Calculated properties

## Fe3Te in P4/nmm, double counting: fixed, bands: r2scan, kelvin: 600
r2SCAN+DMFT at 600 K with a fixed double counting, paramagnetic, with an assumed rate for phonons results
dc resistivity ρ at T = 600 K (DMFT): 215 micro-ohm cm

## Mg2MnCu3Bi3 in Imm2, double counting: fixed, bands: r2scan, kelvin: 600
r2SCAN+DMFT at 600 K with a fixed double counting, paramagnetic, with an assumed rate for phonons results
dc resistivity ρ at T = 600 K (DMFT): 225 micro-ohm cm
DMFT Seebeck coefficient at 600 K: 45 μV K⁻¹

## Ti6MnFe14Si7 in R3
r2SCAN+DMFT at 600 K with a fixed double counting, paramagnetic, with an assumed rate for phonons results
dc resistivity ρ at T = 600 K (DMFT): 1675 micro-ohm cm

## CoZn₃ in P-6m2, double counting: fixed, bands: r2scan, kelvin: 600
r2SCAN+DMFT at 600 K with a fixed double counting, paramagnetic, with an assumed rate for phonons results
remark: with mostly assumed scattering
dc resistivity ρ at T = 600 K (DMFT): 25 micro-ohm cm

## Dy₄CrMn₃BeB₁₅ in Pm, double counting: fixed, bands: r2scan, kelvin: 600
r2SCAN+DMFT at 600 K with a fixed double counting, paramagnetic, with an assumed rate for phonons results
dc resistivity ρ at T = 600 K (DMFT): 299 micro-ohm cm

## Cu₂GaO₄ in R-3m, double counting: following, bands: r2scan, kelvin: 600
r2SCAN+DMFT at 600 K, paramagnetic, with an assumed rate for phonons results
remark: with mostly assumed scattering
dc resistivity ρ at T = 600 K (DMFT): 145 micro-ohm cm

## Co₈Pt in I4/mmm
r2SCAN+DMFT at 600 K with a fixed double counting, paramagnetic, with an assumed rate for phonons results
remark: with mostly assumed scattering
dc resistivity ρ at T = 600 K (DMFT): 22 micro-ohm cm

## Er₃Fe₂C₃ in Pnma, double counting: fixed, bands: r2scan, kelvin: 600
r2SCAN+DMFT at 600 K with a fixed double counting, paramagnetic, with an assumed rate for phonons results
dc resistivity ρ at T = 600 K (DMFT): 220 micro-ohm cm
Seebeck coefficient S of the paramagnetic phase at T = 600 K from DMFT: -17 μV K⁻¹

## MnFe in P4/mmm, double counting: fixed, bands: r2scan, kelvin: 600
r2SCAN+DMFT at 600 K with a fixed double counting, paramagnetic, with an assumed rate for phonons results
dc resistivity ρ at T = 600 K (DMFT): 63 micro-ohm cm
DMFT Seebeck coefficient at 600 K: 0.0 μV K⁻¹

## Co2NiB in Pnma, double counting: fixed, bands: r2scan, kelvin: 600
r2SCAN+DMFT at 600 K with a fixed double counting, paramagnetic, with an assumed rate for phonons results
dc resistivity ρ at T = 600 K (DMFT): 84 micro-ohm cm

## Ru₂VO₆ in P4₂/mnm, double counting: following, bands: r2scan, kelvin: 600
r2SCAN+DMFT at 600 K, paramagnetic, with an assumed rate for phonons results
remark: with mostly assumed scattering
dc resistivity ρ at T = 600 K (DMFT): 161 micro-ohm cm
DMFT Seebeck coefficient at 600 K: 18 μV K⁻¹

## MnFeCoAl2B2 in P2/m, double counting: fixed, bands: r2scan, kelvin: 600
r2SCAN+DMFT at 600 K with a fixed double counting, paramagnetic, with an assumed rate for phonons results
dc resistivity ρ at T = 600 K (DMFT): 181 micro-ohm cm